First-principles data

At the a mean-field microkinetic model on optB88-vdW//rev-vdW-DF2 (worse than guessing on published processes) level, Ru thermal ALD process Ru(EtCp)2/CH3CH(CH3)OH on Ru(0001) (doses: 10 Pa for 2 s then 100 Pa for 10 s, with 5 s purges) (remark: this model missed its lab check; the model has no sink for the precursor's carbon, so any that stays limits growth; no growth of Ru, with solid C favoured; that may be false, as this functional puts deposition too far uphill) shows a net GPC (Ru, 100 °C) of 0.00 atoms/nm², a net GPC (Ru, 200 °C) of 0.00 atoms/nm², a net GPC (Ru, 300 °C) of 0.00 atoms/nm² and a net GPC (Ru, 400 °C) of 0.00 atoms/nm².
According to HSE06 (relaxed in HSE06) + transition-state theory with r²SCAN prefactors, an interstitial H2 molecule in amorphous InGaZnO4 (cooled at 3 K/ps) (mean over sites beside voids) (remark: a learned potential made the glass; not checked against measurements) has a lg of the lowest-barrier H2 hop rate in s⁻¹ at 100 °C and charge 0 of 0.0, a lg of the lowest-barrier H2 hop rate in s⁻¹ at 250 °C and charge 0 of 3.5 and a lg of the lowest-barrier H2 hop rate in s⁻¹ at 400 °C and charge 0 of 5.5.
According to r²SCAN ΔSCF on r²SCAN+rVV10 geometries, a C atom (in a molecule with no bond to the surface; bonded to H and 2 C) of intact adsorbed acetylacetone (enol) on α-cristobalite SiO2(101) surface with 4.9 single silanol groups per nm² (θ = 0.61 nm⁻²) (remark: its lab check passed, but had no case like this) has a C 1s core ionization energy (relative to the vacuum level of the surface with no adsorbate, calibrated using one experimental peak) of 290.32 eV.
At the transition-state theory on r²SCAN+rVV10 level, dicarbonyl(methylcyclopentadienyl)(nitrosyl)molybdenum adsorbed on clean C54-TiSi2(001) (simulation cell cross-section 1.57 nm²) (remark: not checked against measurements; the adsorbed molecule has a nearly broken bond; the slab has a lower form) shows an Arrhenius activation energy of molecular desorption at 250 °C of 4.59 eV, a log10 A (s⁻¹), molecular desorption, 250 °C of 22.2, a lg(k_des/s⁻¹), molecular desorption, T = 150 °C of -32.5, a lg(k_des/s⁻¹), molecular desorption, T = 250 °C of -22.0, a lg(k_des/s⁻¹), molecular desorption, T = 350 °C of -14.9 and a lg(k_des/s⁻¹), molecular desorption, T = 450 °C of -9.8.
At the PBEsol on rescaled r²SCAN geometries level, Mo (#229) (remark: not checked against measurements) shows a bulk ballistic G/A along [110] (T = 300 K) of 1.23 ×10¹⁵ S/m².
At the LDA level, TiO2 (anatase, 16 f.u.) with O partially replaced by 1 N and 1 F (stress-free Pmm2 phase, lowest-energy configuration sampled, parent anatase axes ordered a ≤ b) (remark: the same calculation in PBEsol on the r2SCAN+rVV10 structure missed its lab check) shows an optical dielectric constant ε_opt (E ∥ a) of 6.85, an electronic dielectric constant ε_∞ along b of 6.83 and an optical-frequency dielectric constant for E ∥ c of 6.30.
At the r²SCAN ΔSCF on r²SCAN+rVV10 geometries level, a surface Ta atom (bonded to H and 5 N; 0.5 Å below the adsorbate-free surface's top heavy atom) beside reacted SiHMe3 (split into C3H9Si (on N) and H (on Ta)) on structurally distorted (100)-oriented cubic TaN with a bare surface (θ = 0.65 nm⁻²) (remark: its lab check passed, but had no case like this; the thin slab distorts; the surface is metastable, as it has a lower form; the slab is probably too thin, so it may be 0.4 eV off; other products may be lower) shows a Ta 4f7/2 BE shift from the substrate signal of -0.39 eV, an initial-state contribution to the Ta 4f7/2 core-level shift relative to the substrate peak of -0.54 eV and a final-state contribution to the Ta 4f7/2 core-level shift relative to the substrate peak of 0.15 eV.
According to PBE0-D3(BJ)/SMD//B3LYP-D4, the rupture of the Si–N linkage upon OH⁻ attack on SiF3–NH2 (a molecular model of silicon nitride) in aqueous media (with 3 extra explicit water molecules and 1 M etchant, via an associative route) (remark: this method missed its lab check; ωB97M-V's Si-N barriers are far below those from measured etch rates) has a Gibbs free energy of activation ΔG‡ at 25 °C for the greatest climb from the reactants or any previously reached minimum of 40.9 kJ mol⁻¹ and a per-bond log10 TST rate (rate in s⁻¹) for 1 M etchant at T = 25 °C of 5.6.
According to ωB97X-D3(BJ), gaseous ScCp2⁺ (singlet, cation of: bis(cyclopentadienyl)scandium) has a shortest centre–ligand Sc–C bond distance of 2.385 Å, a maximum centre-to-ligand Sc–C distance of 2.391 Å and an angle subtended at Sc by the centres of the cyclopentadienyl rings of 145 degrees.
According to PBEsol (partly with r²SCAN force constants) + T-matrix and Boltzmann transport, a B atom occupying an In lattice site (B_In) in zinc-blende InP (#216) (with 1 × 10²⁰ cm⁻³ of charge-neutral defects) (remark: the same calculation in r2SCAN missed its lab check) has a lattice thermal conductivity reduction at 300 K of 57 % and an excess thermal resistivity at 300 K of 26 m K/kW.
At the r2SCAN level, an H atom (of a hydroxyl; nearest O at 1.028 and 1.52 Å; its O has Zn at 2.04 Å (which has 5 O), Zn at 2.09 Å (4 O), In at 2.15 Å (6 O)) at interstitial H (charge +1; as a hydroxyl; nearest metals Zn at 2.5 Å, Zn at 2.7 Å, In at 2.7 Å, Zn at 2.7 Å and Ga at 2.8 Å) in amorphous In-Ga-Zn-O (In:Ga:Zn = 1:3:6) (remark: such values missed their lab check, which had only other elements; a learned potential made the glass; includes a lasting rearrangement of the glass) shows a NQCC C_Q for ²H of 0.138 MHz and a quadrupolar asymmetry parameter η_Q of 0.08.
At the scalar-relativistic LDA level, the nitrogen–chlorine neutral-atom pair in isolation (lowest-energy state found, with respect to the isolated atoms) (remark: not checked against measurements) shows a two-body interaction energy at 1.4 Å separation of -3.528 eV.
According to B3LYP-D4/C-PCM, the aqueous cleavage of the Si-H bond of Si(OSiH3)(SiH3)(OH)-H (a cluster model of silicon with oxygen) by F⁻ (with 3 extra explicit water molecules and 1 M etchant, via an associative route) (remark: this method missed its lab check) has a rise in G at 25 °C evaluated between the same two points as the ωB97M-V barrier of 82.8 kJ mol⁻¹.
According to G₀W₀@r²SCAN + r²SCAN relaxation energies, C on O's site in YAG (Y3Al5O12) (Ia-3d) (remark: the host's gap may be too narrow; not converged with the cell's size; not checked against measurements) has a (1−/2−) thermodynamic transition level above the valence band edge of 5.60 eV.
According to r²SCAN+rVV10, the band of the symmetric Si-Cl stretch of Cl bonded to Si (mixed with the motion of the slab's own bonds; Si-Si stretch of Si bonded to three Cl and Si; one mode per cell) at the reacting site after the step SiCl2(g) + Cl* → SiCl3* (at a surface Si atom) on Cl-covered Si(001)-2×1 (2.4 nm² cell) (remark: not checked against measurements; this method's intensities are noisy on Si and Ge, and weak ones by twofold or more; the product may have lower forms; less sure, as it couples to atoms that were held) has an out-of-plane IR intensity per cell of 2.9 km/mol.
At the CCSD(T)//ωB97X-D3(BJ) level, the gas-phase electron-impact dissociative ionization AlH(NH3) + e⁻ → H⁺ + Al(NH3) + 2e⁻ (remark: not checked against measurements; a structure keeps a stray imaginary mode) shows a thermochemical reaction threshold ΔE(0 K) of 16.69 eV.
According to PBE0-D3(BJ) on r²SCAN+rVV10 geometries, the reaction Si-O + HF → Si-F + H-O of one molecule with one Si-O bond in non-crystalline SiOCN with 11 atom % H (represented by Si40O40N18C10H14) (one scissile bond of 1.63 Å selected for a low-lying transition state, with 4 O around the target Si and 2 Si around the leaving O, whose other bond is at 144° to it) (remark: the same calculation in r2SCAN+rVV10 missed its lab check on reaction energies; the glass is a bond-switching model) has an overall reaction energy from the free gas molecule and guest-free glass to the product (negative if downhill) of -1.16 eV.
At the r²SCAN+rVV10 level, the band of the O-H stretch of hydrogen-bonded OH bonded to two Al (one mode per cell) at the reacting site after the step O-MoF5* + H2O → O-MoF4(OH)* + HF (earlier: MoF6 binds at O-H and loses F as HF) on hydroxylated α-Al2O3(0001), with 15.3 bridging OH per nm² (1.4 nm² cell) (remark: such values missed their lab check in r2SCAN+rVV10; the product may have lower forms) shows an ω_harm of 3745 cm⁻¹ and a harmonic frequency with H replaced by D of 2729 cm⁻¹.
At the ωB97M-V//ωB97X-D3(BJ) level, gaseous Si(SiH3)3 (name: tris(silyl)silicon) (remark: not checked against measurements) shows a vertical ionisation energy (VIE) of 7.70 eV, an EA (vertical) of 1.72 eV, an adiabatic electron affinity (EA_a) of 2.54 eV and a VDE (anion) of 3.35 eV.
According to scalar-relativistic MP2, an isolated pair of neutral Sc and Ba atoms (lowest electronic state found, head-on collision, by centre-of-mass energy) (remark: not checked against measurements) has a minimum interatomic separation R_min in a collision at 10 eV of 1.798 Å, a minimum interatomic separation R_min in a collision at 30 eV of 1.494 Å, a minimum interatomic separation R_min in a collision at 100 eV of 1.157 Å, a minimum interatomic separation R_min in a collision at 300 eV of 0.877 Å, a minimum interatomic separation R_min in a collision at 1000 eV of 0.613 Å and a minimum interatomic separation R_min in a collision at 3000 eV of 0.4285 Å.
At the r²SCAN-D4//ωB97X-D3(BJ) level, the gas-phase dissociative ionization e⁻ + InF3(py) → InF2(py)⁺ + F + 2 e⁻ (py: pyridine) (remark: not checked against measurements) shows a thermochemical reaction threshold ΔE(0 K) of 11.69 eV.
According to RPBE, YNi4B (#191) (remark: not checked against measurements) has a λ_e-ph of 0.187, a transport electron-phonon coupling constant λ_tr along a of 0.182, a transport electron-phonon coupling strength λ_tr for current along c of 0.185 and a logarithmic mean phonon energy, ω_log of 18.5 meV.
According to r2SCAN, the S vacancy adjacent to the S vacancy (V_S–V_S) in 2H-MoS2 (2H polytype, at the measured lattice, charge 0, atom: Mo with 4 S at 2.39 Å and 2 Mo at 2.85 Å, 2.3 Å from the defect) (remark: the vacancy's electrons may be shared out unevenly) has a ground-state q_Bader(Mo) of 0.89 e and a change in Mo Bader charge relative to the perfect crystal of -0.35 e.
At the PBEsol level, Pd on Ir's site at the 1/2⟨110⟩ 60° dislocation in Ir (Fm-3m) (Burgers vector 1/2⟨110⟩, line along ⟨110⟩, glide plane (111), one defect per 8.1 Å of line) shows a Pd nearest-neighbour distance at the dislocation core of 2.64 Å, a q_Löwdin(Pd) at the dislocation core of 0.21 e, a distance r from the core center, most stable site of 4.2 Å and an excess Voronoi volume of the lowest-energy site, evaluated in the undecorated dislocation core of 8.2 %.